Calculated properties

compound  case  method  Q_Bader(W), q = +4 [e]  Q_Bader(W), q = +3 [e]  Q_Bader(W), q = +2 [e]  Q_Bader(W), q = +1 [e]  Q_Bader(W), q = 0 [e]  Q_Bader(W), q = -2 [e]
magnesium aluminum oxide spinel  W_Mg center  DFT (r2SCAN)  3.03  2.69  2.33  1.84  1.35  0.16